Computed values

BeCu2Br4 (I-42m) was studied in PBEsol, where its C13 equals 26.91 GPa, its C33 equals 45.21 GPa, its C44 equals 20.95 GPa, its isotropic Poisson ratio (VRH) equals 0.302, its speed of sound (longitudinal, polycrystalline) equals 3.175 km/s and its transverse sound velocity vt of the polycrystalline aggregate equals 1.690 km/s.
Within PBEsol, Rb2YScS4 (No. 164) is found to have a C13 of 26.88 GPa, a C33 of 92.16 GPa, a C44 of 28.89 GPa, an isotropic Poisson ratio (VRH) of 0.247, a speed of sound (longitudinal, polycrystalline) of 4.940 km/s and a transverse sound velocity vt of the polycrystalline aggregate of 2.864 km/s.
Within PBEsol, Co2Pt2Ni3 (I4/mmm) is found to have a C13 of 206.6 GPa, a C33 of 282.7 GPa, a C44 of 130.9 GPa, a largest on-site spin moment of 1.793 Bohr magnetons, an isotropic Poisson ratio (VRH) of 0.325 and a speed of sound (longitudinal, polycrystalline) of 5.239 km/s.
Na2CdSTe (No. 156) was studied in PBEsol, where its C13 equals 16.24 GPa, its C33 equals 33.68 GPa, its C44 equals 14.37 GPa, its isotropic Poisson ratio (VRH) equals 0.287, its speed of sound (longitudinal, polycrystalline) equals 3.374 km/s and its transverse sound velocity vt of the polycrystalline aggregate equals 1.845 km/s.
Ta2VFe3 (P63/mmc) was studied in PBEsol, where its C13 equals 171.7 GPa, its C33 equals 265.6 GPa, its C44 equals 73.35 GPa, its largest on-site spin moment equals 0.836 Bohr magnetons, its isotropic Poisson ratio (VRH) equals 0.336 and its speed of sound (longitudinal, polycrystalline) equals 5.249 km/s.
Within PBEsol, Ba2In2O5 (P4/mmm) is found to have a C13 of 59.08 GPa, a C33 of 128.9 GPa, a C44 of 36.92 GPa and an isotropic Poisson ratio (VRH) of 0.375.
Within PBEsol, Al3AsSb2 (No. 119) is found to have a C13 of 44.27 GPa, a C33 of 86.48 GPa, a C44 of 39.98 GPa, an isotropic Poisson ratio (VRH) of 0.272, a HV (empirical estimate) of 4.768 GPa and a speed of sound (longitudinal, polycrystalline) of 4.960 km/s.
Within PBEsol, BaMg2P2O8 (No. 148) is found to have a C13 of 37.16 GPa, a C33 of 69.41 GPa, a C44 of 46.53 GPa and an isotropic Poisson ratio (VRH) of 0.212.
RhCo3Pt (No. 160) was studied in PBEsol, where its C13 equals 136.2 GPa, its C33 equals 432.0 GPa, its C44 equals 95.78 GPa, its largest on-site spin moment equals 1.821 Bohr magnetons, its isotropic Poisson ratio (VRH) equals 0.290 and its speed of sound (longitudinal, polycrystalline) equals 5.641 km/s.
Within HSE06, Sc3Zr3MnSb2 (No. 189) is found to have a C13 of 50.00 GPa, a C33 of 108.3 GPa, a C44 of 59.24 GPa, a largest on-site spin moment of 3.806 Bohr magnetons and an isotropic Poisson ratio (VRH) of 0.264.
Al4P2AsSb (P3m1) was studied in PBEsol, where its C13 equals 37.37 GPa, its C33 equals 147.8 GPa, its C44 equals 29.35 GPa, its isotropic Poisson ratio (VRH) equals 0.280, its HV (empirical estimate) equals 5.602 GPa and its speed of sound (longitudinal, polycrystalline) equals 6.064 km/s.
Within PBEsol, Ba3HfSn2O9 (P-3m1) is found to have a C13 of 95.70 GPa, a C33 of 282.8 GPa, a C44 of 101.2 GPa and an isotropic Poisson ratio (VRH) of 0.243.
Within PBEsol, Mn2Fe3Al4 (No. 164) is found to have a C13 of 58.20 GPa, a C33 of 383.8 GPa, a C44 of 56.48 GPa, a largest on-site spin moment of 1.721 Bohr magnetons, an isotropic Poisson ratio (VRH) of 0.308 and a speed of sound (longitudinal, polycrystalline) of 6.522 km/s.
InAlSe3 (No. 160) was studied in r2SCAN+D3(BJ), where its C13 equals 14.82 GPa, its C33 equals 43.36 GPa, its C44 equals 9.86 GPa and its isotropic Poisson ratio (VRH) equals 0.278.
Within PBEsol, Sc2Fe3Al (No. 194) is found to have a C13 of 86.44 GPa, a C33 of 225.8 GPa, a C44 of 39.76 GPa, a largest on-site spin moment of 1.408 Bohr magnetons, an isotropic Poisson ratio (VRH) of 0.325 and a speed of sound (longitudinal, polycrystalline) of 6.046 km/s.
Within PBEsol, TiMn2Ga5 (No. 139) is found to have a C13 of 78.45 GPa, a C33 of 219.0 GPa, a C44 of 83.45 GPa, a largest on-site spin moment of 2.338 Bohr magnetons, an isotropic Poisson ratio (VRH) of 0.247 and a speed of sound (longitudinal, polycrystalline) of 5.568 km/s.